DFT results

[r2SCAN] Li3Bi, (0001) film, about 8 Å thick, with K for the outermost Li: E_vac − E_F = 1.8 eV
[SevenNet-0 (machine-learned potential)] AlBiScLaO6 (R3): elastic tensor component C44 = 30.89 GPa, highest Γ-point phonon frequency of the simulation cell = 581.0 1/cm, isotropic Poisson ratio (VRH) = 0.339, polycrystalline longitudinal elastic wave velocity v_l = 5.350 km/s, transverse wave speed c_T in a polycrystalline solid = 2.639 km/s, θ_D from the mean sound velocity = 371.4 K
[PBE+D3(BJ)] In2PBr (Pmn21), sheet, 1 layer: ionization energy = 5.5 eV
[PBEsol+D3] GaAlS3 (C2/m), (100) surface, 22.7 Å film: CBM depth below vacuum = 5.4 eV
[PBEsol] SnSiGe2 (I212121): average distance between Sn and its 4 nearest neighbours = 2.613 Å
[r2SCAN] PtZrSi (F-43m), neutral Li at an interstitial site, simulation box of 24 atoms (remark: doubtful): M_tot per cell = 0.255 Bohr magnetons, maximum local spin moment = 0.013 Bohr magnetons
[r²SCAN+SOC] ordered Sc0.5In0.5N (P4/mmm), (110) facet, 11.5 Å thick film (remark: doubtful: it includes the strain energy of another functional's geometry): γ_surf = 1.1 J m⁻²
[PBE0@PBE] ordered In0.5Al1.5O3 (Cm): computed VBM–CBM gap = 5.7 eV